Computed values

[DLPNO-CCSD(T)/CBS//B3LYP-D4 plus ωB97M-V/SMD solvation] aqueous Si(OSiH3)F2-OSiH3 + HF reaction (Si–O cleavage, SiO2 cluster model), 1 further explicit water, etchant at 1 mol/L, associative path (remark: this method missed its lab check; the change with temperature is unreliable): log10(k_Eyring/s⁻¹) per bond at 80 °C with 1 mol/L etchant = 2.8